DFT results

rhombohedral indium gallium zinc oxide (ZnInGaO4) (R3m, No. 160), Sc replacing Ga, ordered structure, neutral charge state, defect concentration 1×10²⁰ cm⁻³ by HSE06 (partly with r²SCAN force constants) + T-matrix and Boltzmann transport (remark: the same calculation in r2SCAN missed its lab check; the real, disordered material conducts heat much less well) → average mass-only phonon-defect scattering rate at 0.5 THz 0.00066 ns⁻¹, average mass-only phonon-defect scattering rate at 1 THz 0.010 ns⁻¹, average mass-only phonon-defect scattering rate at 1.5 THz 0.052 ns⁻¹, average mass-only phonon-defect scattering rate at 2 THz 0.15 ns⁻¹, average mass-only phonon-defect scattering rate at 3 THz 0.24 ns⁻¹, average mass-only phonon-defect scattering rate at 4 THz 1.4 ns⁻¹
the third transition state in the aqueous cleavage of the Si-N bond of SiF3-N(SiH3)2 (a cluster model of silicon nitride) by water (helped by HF), 3 further explicit waters, etchant at 1 mol/L, associative path; at this point: Si-O forms by ωB97M-V/SMD//B3LYP-D4 → Wiberg bond index of the Si–N bond to the leaving group 0.47, central Si atomic charge (IAO) 2.04 e, IAO charge on the leaving N -1.11 e, Wiberg index of the developing Si···O bond 0.05
threefold-coordinated N with a dangling bond (bonded to three Ga) near SiO2/GaN interfaces on polar GaN faces, 1.0 Å into the GaN from interface 2, the N face, (000-1), of GaN against SiO2, total charge 0, reaction: among the atoms of N-H + H′2, a step that breaks H-H and forms N-H and Si-H by r²SCAN (remark: one path at one site in one model; a more direct path may be much lower; only H's modes are counted; not checked against measurements) → zero-point energy contribution to the forward reaction barrier for hydrogen (¹H) -0.037 eV, change in forward barrier height due to zero-point energy, deuterated -0.026 eV, ΔZPE of the reverse barrier with hydrogen -0.169 eV, zero-point correction to the reverse barrier with deuterium -0.119 eV, zero-point vibrational energy (ZPVE) correction to the energy of reaction, with H 0.132 eV, reaction ZPE change, products minus reactants, with D 0.093 eV
non-crystalline In-Zn oxide of metal composition In:Zn = 1:5, H atom (neighbours In at 1.82 Å (which has 4 O), In at 2.29 Å (4 O); nearest O at 2.79 and 2.90 Å) at an O vacancy holding one H (charge +1; as H on metal; the missing O was bonded to 3 In; nearest metals In at 2.1 Å, In at 2.2 Å, In at 2.9 Å, In at 3.5 Å and Zn at 3.6 Å) by HSE06 on r²SCAN geometries (remark: such values missed their lab check, which had only other elements; a learned potential made the glass) → ²H C_Q 0.052 MHz, electric-field-gradient (EFG) asymmetry η 0.18
intermediate of the gas-phase reaction HfI4 + HOSiH2OSiH2OH → Hf(OSiH2OSiH2OH)I3 + HI, singlet, whose only reacting bonds are the old Hf-I and the old H-O and the new Hf-O and the new H-O; path: proton relay through the neighboring OH; second reactant: a molecular model of a pair of neighbouring silanols; surface modeled: silica by ωB97M-V//ωB97X-D3(BJ) (remark: not checked against measurements) → enthalpy minus the summed enthalpies of the isolated reactants, all at 298 K -59.8 kJ/mol
Ru (0001), bare, reaction [C5H6O2]H* + Ru(dmpd)2 → [C5H6O2]Ru(dmpd)* + Hdmpd (Ru(dmpd)2 = bis(2,4-dimethylpentadienyl)ruthenium) at a full inhibitor layer of acetylacetone (enol) (bound by Hacac → C5H7O2* + ½ H2; 2.5 per nm²), less one molecule per cell,, slab cell with a surface area of 1.57 nm² by rev-vdW-DF2//r²SCAN+rVV10 (remark: not checked against measurements; from a constrained structure, not a true saddle) → saddle-point energy relative to the isolated reactants 0.86 eV, activation barrier relative to the adsorbed state 1.75 eV
tetragonal AlN2Ti (I4_1/amd, No. 141), H trapped at a vacancy of Al, H with 1 NN N, one host atom moved: Ti_Ti → Ti_Al, incl. E_f of the vacancy, H relative to H2(g), removed Al relative to pure Al by PBEsol on rescaled r²SCAN geometries (remark: not checked against measurements) → solution energy without ZPE correction 1.61 eV, energy of dissolution (r2SCAN ZPVE included) 1.78 eV
CH2CH(CH2)O adsorbed on Ir(211) by r²SCAN+rVV10//rev-vdW-DF2 (remark: the same calculation in rev-vdW-DF2 missed its lab check) → ΔEf (vs. CH4(g), H2O(g), H2(g)) 2.21 eV
[Hg(C2H5NO2)(OH)(H2O)]+ in water, seesaw, singlet, ligand bound by 1 amine N and 1 carboxyl O, protonated at carboxyl O; ligand, in any protonation state: glycinate by B3LYP-D4/C-PCM with 12 explicit outer waters → mean length of the Hg–N bonds to the ligand's amine donors 2.117 Å, mean coordination bond length ⟨Hg–O(carboxyl)⟩ 2.690 Å, mean mercury–oxygen distance for coordinated OH⁻ 2.027 Å, mean Hg–O(water) bond distance 2.708 Å, hydrogen-bond number NHB (donor: solute, acceptor: outer waters) 6, nHB accepted from outer-shell waters 4
zinc-blende GaP (F-43m), B on Ga's site, neutral, 1e20 defects/cm³, 300 K, relaxation-time approximation by PBEsol (partly with r²SCAN force constants) + T-matrix and Boltzmann transport (remark: the same calculation in r2SCAN missed its lab check) → upper cutoff frequency for 50% of the cumulative phonon thermal conductivity 1.7 THz, MFP below which phonons contribute 50% of the lattice thermal conductivity 600 nm
transition state 1 in the aqueous-phase Ga–As scission of the GaAs model cluster Ga(OH)2(H2O)-AsH2 by H2SO4, 3 further explicit waters, etchant at 1 mol/L, its parts already together, a path on which the metal first binds the new group; at this point: H transfer by B3LYP-D4/C-PCM → Ga-As bond distance (bond to the leaving group) 2.431 Å, unsigned wavenumber of the imaginary mode 1005 cm-1
amorphous HfO2 with 6.7 OH per nm², Cl atom (in Cl3Hf; bonded to Hf, and to Hf of the surface) of the adsorbed product of the step O-H* + HfCl4 → O-HfCl3* + HCl, coverage 0.84 per nm² by PBEsol ΔSCF on r²SCAN+rVV10 geometries (remark: not checked against measurements; one small patch, and a learned potential made the glass; the product may have lower forms) → Cl 2p3/2 BE shift (reference: Cl attached to Hf in HfCl4 vapor) -2.88 eV
graphite (0001), one impact of a neutral 5 eV Ar atom, θi = 45° from the normal, impact parameters b1 = 1.47 Å and b2 = 0.92 Å (both top-layer C), Ts = 0 K, at F_max on the projectile by r²SCAN (remark: not checked against measurements; one trajectory, not a mean) → potential energy with respect to the substrate at rest and the projectile at infinite separation 1.86 eV
OH-terminated α-cristobalite SiO2(101) bearing 4.9 single Si–OH groups per square nanometer, Cl atom (in Cl2Si; bonded to Si; one of 2 alike) of the adsorbed product of the step O-Si(nPr)Cl2* + H → O-SiCl2* + C3H8 (earlier: Si(nPr)Cl3 binds at O-H and loses Cl as HCl), surface coverage 0.61 nm⁻² by PBEsol ΔSCF on r²SCAN+rVV10 geometries (remark: its lab check passed, but had no case like this; the product may have lower forms) → Cl 2p3/2 binding energy (referenced to the vacuum level of the adsorbate-free surface, calibrated to one measured line) 205.75 eV
gaseous CHClBr, name: bromochloromethyl radical by CCSD(T)//ωB97X-D3(BJ) (remark: not checked against measurements) → vertical ionization energy 8.40 eV, electron affinity (vertical) 0.48 eV, EA (adiabatic) 1.57 eV, anion vertical electron detachment energy (VEDE) 2.60 eV
the gas-phase dissociation BF2(NH3) → BF(NH3) + F by PBE0-D3(BJ)//ωB97X-D3(BJ) (remark: not checked against measurements; a ligand is only loosely held, with no true bond) → dissociation energy at 0 K 5.81 eV